PW6B95-D3(BJ)//ωB97X-D3(BJ) gives gaseous CuOI (remark: the singlet is spin-contaminated, so the true gap may be twice this) a singlet–triplet energy difference (singlet minus triplet) of 35.6 kJ/mol.

DD-PBE0 on HSE06 geometries predicts that a Mg–N defect pair (Mg<sub>Zr</sub>–N<sub>O</sub>) in monoclinic zirconium dioxide (P2<sub>1</sub>/c) (charge state 0, total spin 1/2, O site with CN = 3 (avg. O–Zr 2.09 Å), point group ≈ C1) has a summed spin population Σρ(Mg) of 0.01 electrons, a summed spin population Σρ(N) of 0.70 electrons, a summed spin population Σρ(O) of 0.29 electrons and a summed spin population Σρ(Zr) of 0.00 electrons.

r2SCAN on HSE06 geometries gives an O–Ti defect pair (O<sub>N</sub>–Ti<sub>Al</sub>) in w-aluminum nitride (charge -1, spin 3/2, about C1 symmetry, nucleus: Al with 1 O at 1.80 Å and 3 N at 1.86 to 1.88 Å, 3.21 Å from the atom with the most spin) a ²⁷Al nuclear quadrupole coupling constant (NQCC) of 6.63 MHz and a net unpaired spin inside the atomic Voronoi polyhedron of 0.012 electrons.

PBEsol ΔSCF on HSE06 geometries gives an added N atom (bonded to 1 O at 1.48 Å, 1 Ga at 1.85 Å, 1 Al at 1.89 Å and 1 In at 2.24 Å; 0.4 Å into the amorphous InGaZnO4 from the interface) at an O vacancy with 2 N in place of 2 O beside it (charge +2; 0.8 Å into the amorphous InGaZnO4 from the interface) in a stack of all-amorphous Al<sub>2</sub>O<sub>3</sub>-on-InGaZnO<sub>4</sub> stack (remark: atoms' shifts narrowly missed their lab check; one small model of the interface; includes a wider rearrangement of the stack) a N 1s peak position (binding energy, amorphous InGaZnO<sub>4</sub> VBM at zero, calibrated to one experimental peak) of 397.22 eV.

rev-vdW-DF2 gives the reaction AlH3F* → AlH2F* + H* on Al/Ru-terminated RuAl(110) (remark: this method puts whole depositions too far uphill) a reaction energy relative to isolated adsorbed species, without coadsorbate interactions of -0.95 eV.

r2SCAN + T-matrix and Boltzmann transport gives interstitial W in BN (F-43m) (neutral) (remark: this method missed its lab check; rough, as it's largely extrapolated to long waves) a lattice thermal conductivity at 300 K for a defect concentration of 1 × 10²¹ cm⁻³ of 35.4 W/m·K.

hybrid DFT (HSE06) predicts that an O vacancy with added N near the interface of amorphous HfO2 on amorphous SiO2 (2.0 Å into the amorphous HfO2 from interface 1) (remark: one site in one model; this method missed its lab check) has an isotropic N-14 hyperfine coupling constant of the atom with the largest spin density, charge state 0 of 27.2 MHz.

PBEsol on r2SCAN+rVV10 geometries gives Ruddlesden-Popper-type Sr<sub>5</sub>Ti<sub>4</sub>O<sub>13</sub> with 1 La and 1 Al substituting for Sr and Ti, respectively, per 2 formula units (minimum-energy arrangement found, unstressed, space group C2, Ruddlesden-Popper parent axes a ≤ b) (remark: not checked against measurements) a mean Born dynamical charge of oxygen in the a direction of -3.03 e, a site-averaged b-axis Born effective charge of oxygen of -3.00 e and an average c-axis Born charge of oxygen of -2.86 e.

r2SCAN ΔSCF on r2SCAN+rVV10 geometries predicts that a C atom (in C7H11HfN; bonded to 3 H and N; one of 2 alike) of the adsorbed product of the step O-H* + O-Hf(C5H5)(NMe2)2* → (O)2Hf(C5H5)(NMe2)* + HNMe2 (earlier: HfCp(NMe2)3 binds at O-H and loses NMe2 as HNMe2) on hydroxyl-covered hexagonal La<sub>2</sub>O<sub>3</sub>(0001) bearing 10.0 OH groups per square nanometer (coverage 0.83 × 10¹⁴ cm⁻²) (remark: its lab check passed, but had no case like this; one of several forms of this termination; the surface is metastable, as it has a lower form; the product may have lower forms; a little less sure, as it converged slowly) has a C 1s binding energy (referenced to the vacuum level of the adsorbate-free surface, calibrated to one measured line) of 289.82 eV.

RPBE gives W diffusion along the coincidence interface of Ru(0001) with Ti(0001) (16:13 interface supercell, azimuthal rotation 13.9°, misfit strain of 2.2% and 2.2% taken up by Ti) (remark: the same calculation in r2SCAN missed its lab check; an idealized interface) a substitutional W energy relative to the most stable W site there of 0.00 eV.

r2SCAN with half a core hole gives an O atom (neighbours Ga at 2.10 Å (which has 5 O), In at 2.13 Å (6 O), In at 2.15 Å (6 O), In at 2.22 Å (6 O)) in amorphous InGaO_x (In/Ga = 2/1) (quenched structure 5, no defects, broadening of 1 eV, energy axis shifted so the ZnO peak matches experiment) (remark: such values missed their lab check; a learned potential made the glass) an O K-edge XANES onset energy at σ = 0.25 Mb of 531.83 eV, an absorption-weighted mean photon energy ⟨E⟩ at the O K edge from 528 to 548 eV of 538.66 eV, an O K-edge NEXAFS peak position (1st of 4) of 533.9 eV, an O K-edge absorption peak energy (2nd of 4 peaks) of 536.5 eV, an energy position of peak 3 of 4 in the O K-edge absorption spectrum of 539.6 eV and a X-ray absorption peak energy E<sub>p</sub> (O K edge, 4th of 4 peaks) of 546.1 eV.

PBE0-D3(BJ)/SMD//B3LYP-D4 predicts that the H<sub>2</sub>F<sub>3</sub>⁻ etching step on Si(OH)<sub>2</sub>-O in the Si(OH)<sub>2</sub>O(SiH<sub>2</sub>O)<sub>3</sub> ring model of SiO<sub>2</sub>, cleaving its Si-O bond in water (associative pathway, 3 additional explicit waters, etchant concentration 1 mol/L) (remark: this method missed its lab check) has a Gibbs free energy of association of the separated reactants into the reactant complex at 25 °C of 12.5 kJ/mol, an activation free energy ΔG‡ from the isolated reactants to TS1 at 25 °C (H transfer with formation of the Si-F bond) of 47.2 kJ/mol, a Gibbs free energy of the intermediate (adduct) relative to the separated reactants at 25 °C of 38.5 kJ/mol, a Gibbs free energy of TS2 (Si–O bond cleavage with H transfer) relative to the separated reactants at 25 °C of 43.4 kJ/mol and a Gibbs energy ΔG of the post-reactive complex relative to the reactants at infinite separation (25 °C) of 2.9 kJ/mol.

DFT (r2SCAN) gives Cl trapped at a vacancy of C in TiC (Fm-3m) (remark: not checked against measurements; the lowest interstitial has a host atom off its site, which may take a high barrier to reach) a log₁₀ c<sub>v</sub> for 50% Cl trapping at 100 °C (c<sub>v</sub> in vacancies per host atom) of -55.1, a log₁₀ c<sub>v</sub> for 50% Cl trapping at 400 °C (c<sub>v</sub> in vacancies per host atom) of -29.9 and a log₁₀ c<sub>v</sub> for 50% Cl trapping at 800 °C (c<sub>v</sub> in vacancies per host atom) of -18.2.

r2SCAN+rVV10 predicts that PH<sub>3</sub> adsorbate on α-quartz SiO<sub>2</sub>(0001) with 9.7 F atoms nm⁻² (0.70 intact molecules per nm²) has a minimum nonbonded P(ads)···F(surf) distance of 3.19 Å and a largest P-H bond length change upon adsorption of -0.002 Å.

PBE0-D3(BJ)//ωB97X-D3(BJ) predicts that the gas-phase dissociative electron attachment e⁻ + Hf(NHtBu)(OMe)3 → Hf(NHtBu)(OMe)2⁻ + OCH3 (remark: not checked against measurements) has a thermochemical threshold at 0 K of 4.69 eV.

DFT (r2SCAN) gives an O atom (bonded to 1 Ga and 3 Zn; 3.50 Å from the defect) at interstitial H (charge -1; as a hydroxyl; nearest metals Zn at 2.3 Å, Zn at 2.5 Å, Zn at 2.6 Å, Zn at 2.6 Å and Ga at 2.8 Å) in amorphous GaZnO_x (Ga/Zn = 1/1) (remark: such values missed their lab check; a learned potential made the glass; metals trap two of the electrons) a C_Q (e²qQ/h) of ¹⁷O of 1.14 MHz and an asymmetry parameter of the nuclear quadrupole interaction of 0.50.

PBE0-D3(BJ)/SMD//B3LYP-D4 predicts that aqueous-phase Si–N bond breaking by HF in silicon nitride modeled by the Si(OH)<sub>3</sub>-NHSiH<sub>3</sub> cluster (no additional explicit waters, 1 M etchant, associative pathway) (remark: this method missed its lab check; ωB97M-V's Si-N barriers are far below those from measured etch rates) has a ΔG‡ at 25 °C (maximum rise in G from the reactants or any prior minimum) of 50.6 kJ/mol and a log10 of the Eyring rate constant per bond (s⁻¹) at 25 °C and 1 M etchant of 3.9.

LAK on r2SCAN geometries gives an H atom (of a hydroxyl; nearest O at 0.970 and 2.29 Å; its O has In at 2.21 Å (which has 5 O), In at 2.24 Å (6 O), In at 2.25 Å (6 O)) at an O vacancy holding two H (charge +2; as one H on metal and a hydroxyl; the missing O was bonded to 3 In and 1 Ga; nearest metals In at 2.1 Å, Ga at 2.2 Å, In at 2.2 Å, In at 2.5 Å and In at 3.4 Å) in amorphous InGaO_x (In/Ga = 3/1) (remark: such values missed their lab check, which had only other elements; a learned potential made the glass) a ²H quadrupolar coupling constant (C_Q) of 0.290 MHz and an asymmetry parameter of the nuclear quadrupole interaction of 0.03.

LAK on r2SCAN geometries gives an O atom (bonded to 1 In, 1 Ga and 2 Zn; 3.11 Å from the defect) at an O vacancy (charge +2; the missing O was bonded to 2 In, 1 Ga and 1 Zn; nearest metals Zn at 2.2 Å, Ga at 2.3 Å, In at 2.5 Å, In at 2.5 Å and Ga at 3.2 Å) in amorphous InGaZnO_x (In/Ga/Zn molar ratio 4/1/1) (remark: such values missed their lab check; a learned potential made the glass; includes a lasting rearrangement of the glass; the sign means little, as η is near 1) a C_Q (e²qQ/h) of ¹⁷O of -2.78 MHz.

RPBE on rescaled PBEsol geometries predicts that (0001) cleavage through a layer of substitutional Ca on Co sites in cobalt (P6<sub>3</sub>/mmc) (calcium sheet concentration 4.78/nm², equivalent to 1 in every 4 primitive planar cells, neutral supercell, split at an interlayer distance of 1.98 Å) (remark: not checked against measurements) has a W<sub>sep</sub>(with Ca) − W<sub>sep</sub>(pure) per Ca atom for rigid cleavage of -0.96 eV, an ideal cleavage strength (rigid separation, estimated at the opening where the PBEsol stress peaks) of 22.3 GPa and an estimated change in peak cohesive stress (σ<sub>max</sub> − σ<sub>max</sub>,pure)/σ<sub>max</sub>,pure at the PBEsol peak-traction opening of -22.8 %.

HSE06-D3(BJ) on r2SCAN+rVV10 geometries gives one Kr atom on free-standing monolayer h-BN with a triangular 16-atom hole (ten B and six N) whose 12 rim atoms are replaced by O (after relaxation the defect differs on its two sides, one called upper) (remark: r2SCAN+rVV10 missed its lab check on the few such cases measured) an energy of the upper-side physisorbed state relative to the separated gas and sheet, negative if bound of -0.090 eV.

DD-r2SCAN predicts that N on C's site next to a vacancy of C in 4H-SiC (P63mc) (on the hexagonal site of C and the quasi-cubic site of C, net spin 1 μB at charge +2 and 0 μB at charge +1) (remark: a lower electronic state was found; the pair isn't bound at some charges; such values missed their lab check) has a vertical emission energy for radiative electron capture at charge state +2 of 1.20 eV, a vertical defect-to-conduction-band transition energy, initial charge +1 of 2.75 eV, a vertical emission energy for radiative hole capture at charge state +1 of 0.75 eV and a vertical valence-band-to-defect transition energy, initial charge +2 of 2.30 eV.

HSE06 ΔSCF on r2SCAN+rVV10 geometries gives a C atom (in C2H5Zn; bonded to 3 H and C) of the adsorbed product of the step C-H* + ZnEt2 → C-ZnEt* + C2H6 on fully hydrogen-passivated diamond(111) surface, one H on every top C (coverage 1.14 × 10¹⁴ cm⁻²) (remark: its lab check passed, but had no case like this; the product may have lower forms) a C 1s binding energy (referenced to the vacuum level of the adsorbate-free surface, calibrated to one measured line) of 289.07 eV and a ΔE<sub>B</sub>(C 1s) relative to the substrate line of 0.84 eV.

CCSD(T) with measured sublimation enthalpies predicts that the reaction RhCp(CO)2(g) + 25/2 O3(g) → Rh(s) + 5 CO2(g) + 2 CO(g) + 25/2 O2(g) + 5/2 H2O(g) has an enthalpy of reaction at 298 K of -46.70 eV.

r2SCAN+rVV10 predicts that a gain peak (mostly the Si-H stretch of SiH bonded to Ge and two Si) in the infrared difference spectrum (after less before, reacting groups only, field normal to the surface, 20 cm-1 line width) of the step SiH2Cl2(g) → SiHCl2* + H* (at the two atoms of one dimer (bare Si and bare Si)) on clean 2×1-reconstructed Si<sub>0.75</sub>Ge<sub>0.25</sub>(001) surface (in-plane cell area of 2.4 nm²) (remark: not checked against measurements; the product may have lower forms) has an integrated absorption intensity A gained per cell, as for one IR line of equal height of 9.7 km/mol.

PBE0-D3(BJ)//ωB97X-D3(BJ) gives the gas-phase abstraction Ta(CH3)3Cl2 + H → Ta(CH2)(CH3)2Cl2 + H2 (remark: the same calculation in ωB97M-V missed its lab check on transition metals' reaction enthalpies) an enthalpy change from reactants to products at 298 K of -22.7 kJ/mol.

DFT (r2SCAN) predicts that Sn substituting for Ni at the Σ3 (111)[1-10] symmetric tilt grain boundary in CsCl-type NiAl (3.52 solute atoms per nm²) has a closest Sn-Ni approach of 2.40 Å, a closest Sn-Al approach of 2.72 Å, a Bader charge on the tin solute of -0.84 e and an expansion normal to the boundary relative to the clean boundary of 0.46 Å.

RPBE on r2SCAN geometries gives a recoiling S atom in MoS2 (2H polytype, bonded to 3 Mo, 150-atom cell at 0 K, at r2SCAN+rVV10's lattice, kicked about 3° off the line of one of its bonds, away from that neighbour, 98° from pointing at a bonded neighbour, 133° from the c axis, on a line that passes 0.2 Å from the S atom 4.8 Å ahead, one trajectory after a recoil of 9.09 eV) (remark: not checked against measurements) a stored energy of the relaxed damage of 5.85 eV.

DFT (PBEsol) predicts that hafnium nitride (Fm-3m) (under uniaxial tension along [111], all other stress components relaxed) has a tensile Cauchy stress σ at a strain of 15% of 46.9 GPa and a tensile Cauchy stress σ at a strain of 17.5% of 54.3 GPa.

LAK ΔSCF on r2SCAN geometries gives an O atom (neighbours Zn at 1.94 Å (which has 4 O), Zn at 2.08 Å (5 O), In at 2.12 Å (6 O)) in amorphous InGaZnO_x (In/Ga/Zn molar ratio 5/1/6) (defect-free, melt-quenched sample 7) (remark: not checked against measurements; a learned potential made the glass) a XPS chemical shift ΔE<sub>b</sub> of the O 1s level relative to its mean in the defect-free film of -0.54 eV.

LAK on r2SCAN geometries gives an O atom (bonded to 1 In, 2 Ga and 1 Zn; 3.31 Å from the defect) at an O vacancy (charge +2; the missing O was bonded to 1 In, 2 Ga and 1 Zn; nearest metals In at 2.2 Å, Ga at 2.3 Å, Ga at 2.3 Å, Zn at 2.4 Å and Ga at 3.2 Å) in amorphous InGaZnO_x (In/Ga/Zn molar ratio 1/2/1) (remark: such values missed their lab check; a learned potential made the glass; includes a lasting rearrangement of the glass) a C_Q (e²qQ/h) of ¹⁷O of 2.80 MHz.

PBE0-D3(BJ)/SMD//B3LYP-D4 gives Ge–O bond cleavage in Ge(OH)<sub>3</sub>-OSiH<sub>3</sub> (a cluster model of SiGe oxide) by H<sub>3</sub>PO<sub>4</sub> in aqueous solution (associative pathway, 2 additional explicit waters, etchant concentration 1 mol/L) (remark: this method missed its lab check) a ΔG‡ at 25 °C (maximum rise in G from the reactants or any prior minimum) of 40.5 kJ/mol and a log10 of the Eyring rate constant per bond (s⁻¹) at 25 °C and 1 M etchant of 5.7.